Q: What does ωB97M-V//ωB97X-D3(BJ) give for the removal of SiH₃ from gaseous Mg(SiH₃)Cl to leave MgCl (remark: not checked against measurements)?
A: The BDE at 0 K is 2.62 eV.

Q: What does r2SCAN give for Ge:As (Fd-3m, 3.12 at.% substitutional, N_As = 1.4×10²¹ cm⁻³) (periodically doped with neutral impurities, r2SCAN cell parameters from before doping, excluding SOC, CB edge read at the L point) (remark: not checked against measurements; the Fermi level is uncertain; the sampled k-points may miss some valleys)?
A: The Fermi level relative to the conduction band minimum is 0.514 eV.

Task: estimate the r²SCAN-D4//ωB97X-D3(BJ) result for the gas-phase dissociative ionization e⁻ + MoO2(NEt2) → MoO2⁺ + NEt2 + 2 e⁻ (remark: not checked against measurements).
Answer: 0 K thermochemical threshold energy 12.42 eV

Q: What does HSE06 on r²SCAN+rVV10 geometries give for a free-standing (011) film of 8 cation layers cut from monoclinic (P21/c) Hf0.5Zr0.5O2 (Hf and Zr in alternate planes, bare) (remark: not checked against measurements; the k-mesh can miss a band edge)?
A: The electron affinity measured from the bulk EC to the mean of the two surface vacuum levels is 1.62 eV.

Task: estimate the transition-state theory on rev-vdW-DF2//r²SCAN+rVV10 result for the reaction [O]* + Mo(CO)6 → [O]Mo(CO)5* + CO at a full inhibitor layer of butanoic acid (bound by nPrCOOH → C4H7O* + O* + ½ H2; 3.9 per nm²), less one molecule per cell, on clean (110) facet of Mo (A = 1.54 nm², P = 10 Pa) (remark: not checked against measurements; from a constrained structure, not a true saddle; with estimated vibrations).
Answer: base-10 logarithm of the unimolecular rate constant from the adsorbed state in s⁻¹ at 250 °C 3.9

Q: What does RPBE on rescaled PBEsol geometries give for an unsupported 0.8-nm-thick nanosheet with (110) faces, made of cubic CoAl (Pm3̄m, No. 221) (slab of 4 atomic layers, ordered Cl adlayer (8.9 atoms/nm²) on the top surface, 300 K, transport along [11̄0]) (remark: not checked against measurements; the adsorbed atoms are so close that they probably repel and overlap)?
A: The Sharvin conductance per unit width with EF shifted by -0.2 eV is 5.30 G₀/nm, the Sharvin conductance per unit width with EF shifted by -0.1 eV is 4.28 G₀/nm, the Sharvin conductance per unit width with EF shifted by +0.1 eV is 3.23 G₀/nm and the Sharvin conductance per unit width with EF shifted by +0.2 eV is 2.93 G₀/nm.

Q: What does rev-vdW-DF2//r²SCAN+rVV10 give for MoCl5 adsorbed on a full inhibitor layer of butylphosphonic acid (bound by BuPO3H2 + OH* → PC4H10O3* + H2O; 4.7 per nm²) on a-Ta₂O₅ slab with 4.7 surface OH per nm² (simulation cell cross-section 1.27 nm²) (remark: not checked against measurements; one patch of a glass that a learned potential made; the slab has a lower form)?
A: The molecular ΔE_ads (negative for binding) is -0.54 eV.

Q: What does PBEsol (partly with r²SCAN force constants) + T-matrix and Boltzmann transport give for P at the Hf position (PHf) in monoclinic HfO₂ (q = -1, P relaxed off-site, no electron–phonon scattering, defect density 1e20 cm⁻³, isotropic average) (remark: the same calculation in r2SCAN missed its lab check on dopants that give free carriers; the defect's scattering is probably a little low; the host's anharmonic force constants fit less well than usual)?
A: The κ_lat(200 K) is 16.7 W/(m·K), the κ_lat(400 K) is 8.44 W/(m·K) and the κ_lat(600 K) is 5.86 W/(m·K).

Q: What does ωB97M-V/C-PCM//B3LYP-D4 with no outer waters give for the reaction [Fe(NH₂OH)₂(H₂O)₄]³⁺ + NH₂OH ⇌ [Fe(NH₂OH)₃(H₂O)₃]³⁺ + H₂O in aqueous solution (ligand, in any protonation state: hydroxylamine) (remark: the same calculation in ωB97M-V/SMD missed its lab check)?
A: The log10 of the stability constant at 25 °C is 7.0.

Task: estimate the r2SCAN result for the 30-degree Shockley partial in cubic Si (Fd3̄m, No. 227) (Burgers vector 1/6⟨112⟩, line along ⟨110⟩, glide plane (111), core structure: glide set, with its core atoms paired along the line, dipole array with cores 18 Å apart) (remark: not checked against measurements).
Answer: E_core + Eel + ESF per unit length of dislocation 0.423 eV/Å, pre-logarithmic factor of the dislocation elastic energy 0.174 eV/Å and dislocation excess volume per unit length 1.1 Å³/Å

Q: What does ωB97M-V//r²SCAN+rVV10 give for the reaction O-InMe2* + H2O → O-InMe(OH)* + CH4 (co-reactant's ligand exchange; following O-H* + InMe3 → O-InMe2* + CH4; the grafted In is bonded to one O and one OH of the surface) on hydroxylated In₂O₃ (bixbyite) (111), 3.4 bridging OH/nm^2 (periodic surface cell, 1.78 nm²) (remark: not checked against measurements)?
A: The pre-reaction adsorption energy, negative when bound is -1.05 eV, the E_rxn (separated products vs. separated reactants) is -0.88 eV, the reaction energy from separated reactants to adsorbed products, before desorption is -1.08 eV and the energy cost of desorbing the gaseous product from the surface is 0.20 eV.

Q: What does ωB97M-V/SMD//B3LYP-D4 give for the aqueous cleavage of the Si-H bond of Si(GeH3)2F-H (a cluster model of SiGe) by OH⁻ (3 further explicit waters, etchant at 1 mol/L, associative path) (remark: this method missed its lab check; in ωB97M-V/SMD it lies below a neighboring minimum, so is no barrier from that side)?
A: The free energy of activation from the separated reactants to the first transition state at 25 °C (Si–O bond formation with 2 hydrogen transfers) is 33.2 kJ/mol.

Q: What does PBE0-D3(BJ)//ωB97X-D3(BJ) give for the gas-phase dissociative electron attachment e⁻ + SiHMe → SiMe⁻ + H (remark: not checked against measurements)?
A: The 0 K thermochemical threshold energy is 2.16 eV.

Task: estimate the r²SCAN-D4//PBE0-D3(BJ) result for the gas-phase reaction GeH3(OtBu) → GeH3 + OtBu (remark: not checked against measurements).
Answer: bond dissociation energy at 298 K (as an enthalpy) 338.3 kJ/mol

Task: estimate the RPBE//rev-vdW-DF2 result for adsorbed CH₃NH₂ on ε-TaN(101̄1) (N termination) (remark: the same calculation in rev-vdW-DF2 missed its lab check on binding energies).
Answer: harmonic Gibbs free energy of adsorption at 10 Pa and 200 °C 0.00 eV, harmonic Gibbs free energy of adsorption at 10 Pa and 300 °C 0.24 eV and harmonic Gibbs free energy of adsorption at 10 Pa and 400 °C 0.48 eV

Q: What does PBE0-D3(BJ)/SMD//B3LYP-D4 give for Ge–O bond cleavage in GeF₃-OSiH₃ (a cluster model of SiGe oxide) by HF in aqueous solution (3 extra explicit H2O, [etchant] = 1 M, second alternative to the lowest path found, associative) (remark: this method missed its lab check; rough, as a constrained structure stands in for a saddle)?
A: The effective activation Gibbs energy at 25 °C (maximum rise above the lowest preceding minimum, reactants included) is 38.4 kJ/mol.

Q: What does a collision-limit estimate on PBE0-D3(BJ) give for the gas-phase reaction [LiI]2 → 2 LiI (remark: not checked against measurements)?
A: The log10 of an upper bound on the high-pressure rate constant in s⁻¹ at 200 °C is -4.9, the log10 of an upper bound on the high-pressure rate constant in s⁻¹ at 300 °C is -1.2 and the log10 of an upper bound on the high-pressure rate constant in s⁻¹ at 400 °C is 1.3.

Q: What does HSE06 (partly with r²SCAN force constants) + T-matrix and Boltzmann transport give for In at the Sn position (InSn) in rutile SnO₂ (P4₂/mnm, No. 136) (charge state -1, free-carrier scattering neglected, defect concentration 1 × 10²⁰ cm⁻³, directionally averaged) (remark: the same calculation in r2SCAN missed its lab check on dopants that give free carriers; the defect's scattering is probably a little low)?
A: The κL (300 K, boundary MFP 20 nm) is 11.7 W/(m·K), the κL (300 K, boundary MFP 100 nm) is 22.5 W/(m·K) and the κL (300 K, boundary MFP 1000 nm) is 35.7 W/(m·K).

Task: estimate the PBEsol ΔSCF on r²SCAN+rVV10 geometries result for a surface Ru atom (bonded to 6 Al and 4 Ru, and to O and C of the adsorbate; 0.1 Å above the adsorbate-free surface's top heavy atom; one of 2 alike) beside reacted tricarbonyl(2,3-dimethylbutadiene)ruthenium (split into C8H10O2Ru (on Al and Ru) and CO (on Ru)) on clean RuAl(110) surface (adsorbed at an areal density of 1.00/nm²) (remark: its lab check passed, but had no case like this; other products may be lower).
Answer: EB(Ru 3d5/2) − EB(substrate Ru 3d5/2) 0.20 eV

Q: What does r²SCAN-D4//ωB97X-D3(BJ) give for the removal of OAc from gaseous SiF₃(OAc) to leave SiF₃ (remark: not checked against measurements)?
A: The BDE at 0 K is 4.90 eV.

Q: What does r²SCAN+rVV10 give for the band of the bend of OH bonded to Si (one mode per cell) at the reacting site after the step O-H* + Hf(NEtMe)4 → O-Hf(NEtMe)3* + HNEtMe on α-cristobalite SiO2(101) with 4.9 single silanols per nm² (1.6 nm² cell) (remark: such values missed their lab check in r2SCAN+rVV10; the product may have lower forms)?
A: The harmonic frequency is 1209 cm^-1.

Task: estimate the PBEsol result for orthorhombic IrIn₂ (Fddd, No. 70) (structure optimized with r2SCAN, axes chosen so that c > b > a).
Answer: Sharvin conductance per unit area through the (001) plane 0.490 ×10¹⁵ S/m², Sharvin conductance per unit area through the (100) plane 0.593 ×10¹⁵ S/m², Sharvin conductance per unit area through the (010) plane 0.493 ×10¹⁵ S/m², Sharvin conductance per unit area through the (110) plane 0.558 ×10¹⁵ S/m², Sharvin conductance per unit area through the (101) plane 0.586 ×10¹⁵ S/m² and Sharvin conductance per unit area through the (011) plane 0.494 ×10¹⁵ S/m²

Task: estimate the PBEsol result for Sr-site-substituted SrTiO₃ in the perovskite structure (3 Ba per 4 f.u.) (lowest arrangement found, (001) film at +1% biaxial strain, space group Pmm2, pseudocubic axes a ≤ b) (remark: the same calculation in PBEsol on the r2SCAN+rVV10 structure missed its lab check; for one orientation of the dopants).
Answer: high-frequency dielectric constant along a 5.81, ε^∞_bb 5.81 and high-frequency dielectric constant along c 6.28

Q: What does rev-vdW-DF2 give for H₂O(a) → OH(a) + H(a) on Si-terminated t-MoSi₂(112) predosed to a coverage of 14.5 O atoms/nm² (cell cross-section 1.24 nm^2) (remark: this method missed its lab check on clean surfaces' barriers; the layer has a lower arrangement that the search missed; the barrier may be too high, as the path starts above the reactants' lowest state; the surface itself rearranges; the layer rearranges into a higher form than its reference, and a lower one may exist; may include a further rebuilding of the surface; any barrier to entering the layer is left out)?
A: The Ea,app (from the gas-phase reactant) is 0.26 eV.